{"compound": "monoclinic (P21/c) HfO2 with Ba on 3.12% of the cation sites and compensating vacancies on 1.56% of the O sites", "system": "clamped to the polar phase's (111) plane at -1% biaxial strain, in its own lowest orientation, one quasi-random Hf31BaO63 cell", "method": "HSE06 on r2SCAN+rVV10 geometries", "remark": "not checked against measurements", "relative energy with respect to the ferroelectric Pca2_1 film [meV per formula unit]": 4.3}
{"compound": "yttrium-doped ZrO2 in the polar Pca2_1 phase, Y on 6.25% of cation sites with compensating V_O on 1.56% of O sites", "system": "coherent with the (001) plane of the polar phase at -3% biaxial strain, in its own most stable orientation, one SQS supercell (Zr30Y2O63)", "method": "DFT-LDA", "remark": "not checked against measurements", "relative energy with respect to the ferroelectric Pca2_1 film [meV per formula unit]": -61.2}